Within rev-vdW-DF2, CHCHCHCCH adsorbed on Cu(111) is found to have a net QTAIM charge on the adsorbate of -1.09 e, an adsorption-induced work function change at a coverage of one adsorbate per 0.9 nm² of -0.54 eV and a largest harmonic frequency of the adsorbed species of 3023 cm⁻¹.

N2 on clean CoSi2(111) with a Si-Co-Si trilayer termination (coverage 0.91 per nm², intact) was studied in r2SCAN+rVV10, where its net atoms-in-molecules (Bader) charge on the adsorbate equals -0.26 e and its work function change upon adsorption equals -0.03 eV.

Si(OEt)4 adsorbed on hydroxylated α-Al2O3(0001), with 15.3 bridging OH per nm² (coverage 0.73 per nm², intact) was studied in r2SCAN+rVV10, where its net atoms-in-molecules (Bader) charge on the adsorbate equals 0.00 e and its vacuum-level change caused by the adsorbate equals -0.26 eV.

Within r2SCAN+rVV10, SiMe3(NMe2) adsorbed on Ru(0001), with a quarter layer of O in hcp hollows (2×2) (coverage 0.99 per nm², intact) is found to have a net atoms-in-molecules (Bader) charge on the adsorbate of 0.13 e and a work function change upon adsorption of -1.27 eV.

Ir(cyclo[C(CH2)CHCHCHCH])(cod) adsorbed on Ir(211) (cod: 1,5-cyclooctadiene) was studied in rev-vdW-DF2, where its net QTAIM charge on the adsorbate equals -0.11 e, its adsorption-induced work function change at a coverage of one adsorbate per 1.82 nm² equals -1.12 eV and its largest harmonic frequency of the adsorbed species equals 3123 cm⁻¹.

Within rev-vdW-DF2, MoO2Br2 adsorbed on Mo(110) with an Br precoverage of 3.6 nm⁻² (1.12 nm² cell) (remark: the layer rearranges into a higher form than its reference, and a lower one may exist; it may split as it lands) is found to have a net QTAIM charge on the adsorbate of -2.27 e, an adsorption-induced work function change of -0.05 eV and a largest harmonic frequency of the adsorbed species of 525 cm⁻¹.

MgCp2 adsorbed on bare Si(100), with buckled dimers (p(2×2)) (coverage 0.85 per nm², intact) was studied in r2SCAN+rVV10 (remark: partly dissociated, with a bond stretched by over 18%), where its net atoms-in-molecules (Bader) charge on the adsorbate equals 0.15 e and its vacuum-level change caused by the adsorbate equals -1.35 eV.

Within rev-vdW-DF2, CHCHCO/Rh(211) is found to have a net QTAIM charge on the adsorbate of -0.57 e, an adsorption-induced work function change at a coverage of one adsorbate per 1.07 nm² of -0.25 eV and a largest harmonic frequency of the adsorbed species of 2999 cm⁻¹.

SiH2I adsorbed on Si-terminated TiSi(210) (axes b < c < a) was studied in rev-vdW-DF2 (remark: some starts fell apart, so it may be short-lived), where its net QTAIM charge on the adsorbate equals -0.62 e, its adsorption-induced work function change at a coverage of one adsorbate per 0.97 nm² equals 0.21 eV and its largest harmonic frequency of the adsorbed species equals 2083 cm⁻¹.

Within rev-vdW-DF2, Al(CH3)2 adsorbed on Al-terminated Al3Ti(110) (remark: some starts fell apart, so it may be short-lived) is found to have a net QTAIM charge on the adsorbate of -0.08 e, an adsorption-induced work function change at a coverage of one adsorbate per 1.4 nm² of 0.11 eV and a largest harmonic frequency of the adsorbed species of 2995 cm⁻¹.

HNMe2 adsorbed on bare TiN(111), ending in Ti (coverage 1.08 per nm², intact) was studied in r2SCAN+rVV10 (remark: the slab's magnetism is unchecked; the slab's magnetism is probably much exaggerated; at best metastable, as a reacted form is lower in r2SCAN+rVV10), where its net atoms-in-molecules (Bader) charge on the adsorbate equals -0.10 e, its work function change upon adsorption equals -0.99 eV and its adsorbate magnetic moment, Hirshfeld spin analysis, magnitude equals 0.26 μB.

Within r2SCAN+rVV10, benzene adsorbed on bare β-Mo2N(001) (coverage 0.69 per nm², intact) (remark: the surface is metastable, as it has a lower form) is found to have a net atoms-in-molecules (Bader) charge on the adsorbate of -0.95 e and a work function change upon adsorption of -0.16 eV.

Within r2SCAN+rVV10, HfCp2Me2 adsorbed on amorphous Si3N4 with 4.3 NH2 and 4.3 NH per nm² (coverage 0.86 per nm², intact) (remark: one small patch, and a learned potential made the glass; the surface is metastable, as it has a lower form) is found to have a net atoms-in-molecules (Bader) charge on the adsorbate of 0.00 e and a vacuum-level change caused by the adsorbate of 0.29 eV.

RuCp2 adsorbed on amorphous SiO2 with 2.1 OSiMe3 and 2.1 OH per nm² (coverage 0.69 per nm², intact) was studied in r2SCAN+rVV10 (remark: distant slab atoms move, so it may depend on the cell's size; one small patch, and a learned potential made the glass; the surface is metastable, as it has a lower form), where its net atoms-in-molecules (Bader) charge on the adsorbate equals 0.06 e and its vacuum-level change caused by the adsorbate equals -0.46 eV.

CNH2 adsorbed on the Al/Sc termination of Al3Sc(111) was studied in rev-vdW-DF2, where its net QTAIM charge on the adsorbate equals -1.64 e, its adsorption-induced work function change at a coverage of one adsorbate per 1.16 nm² equals -0.42 eV and its largest harmonic frequency of the adsorbed species equals 3433 cm⁻¹.

Within rev-vdW-DF2, adsorbed Al(CH3CH(CH2)CH3)(CH2CHCH2) on the mixed Al–Ni-terminated (110) facet of NiAl is found to have a net QTAIM charge on the adsorbate of 0.31 e, an adsorption-induced work function change at a coverage of one adsorbate per 0.94 nm² of -0.64 eV and a largest harmonic frequency of the adsorbed species of 3094 cm⁻¹.

Within r2SCAN+rVV10, aniline adsorbed on bare C54-TiSi2(001) (coverage 0.64 per nm², intact) (remark: the thin slab distorts; the surface is metastable, as it has a lower form; a bond of the surface opens) is found to have a net atoms-in-molecules (Bader) charge on the adsorbate of -0.04 e and a work function change upon adsorption of -0.48 eV.

SiH2SiH2* on Si-terminated HfSi(210) (cell axes b < c < a) was studied in rev-vdW-DF2, where its net QTAIM charge on the adsorbate equals -0.74 e, its adsorption-induced work function change at a coverage of one adsorbate per 1.07 nm² equals -0.17 eV and its largest harmonic frequency of the adsorbed species equals 2126 cm⁻¹.

Within rev-vdW-DF2, AlCl3 adsorbed on Al-terminated RuAl(100) precovered with 3.1 (Cp) per nm² (1.61 nm² cell) (remark: an adsorbed state may be short-lived) is found to have a net QTAIM charge on the adsorbate of -0.07 e, an adsorption-induced work function change of 1.07 eV and a largest harmonic frequency of the adsorbed species of 531 cm⁻¹.

cyclo-[C(CHCH3)CCHCHCH] on Si-terminated NiSi2(111) was studied in rev-vdW-DF2, where its net QTAIM charge on the adsorbate equals -1.59 e, its adsorption-induced work function change at a coverage of one adsorbate per 1.15 nm² equals -0.59 eV and its largest harmonic frequency of the adsorbed species equals 3135 cm⁻¹.

Within r2SCAN+rVV10, CoCp2 adsorbed on fluorinated monoclinic HfO2(-111), with 18.3 F per nm² (coverage 0.76 per nm², intact) (remark: the surface is metastable, as it has a lower form; a bond of the surface opens) is found to have a net atoms-in-molecules (Bader) charge on the adsorbate of 0.97 e, a vacuum-level change caused by the adsorbate of -2.84 eV and an adsorbate magnetic moment, Hirshfeld spin analysis, magnitude of 0.00 μB.